{"compound": "MoCo2NiSi5", "space_group": "Cm", "method": "BEEF-vdW", "density of states within about 0.2 eV of the Fermi level [states/eV per atom]": 0.155}
{"compound": "Co2In", "space_group": "P63/mmc", "method": "OFR2", "density of states within about 0.2 eV of the Fermi level [states/eV per atom]": 1.679, "spin polarisation near the Fermi level [%]": -71.68, "largest spin moment on one atom [μB]": 1.704}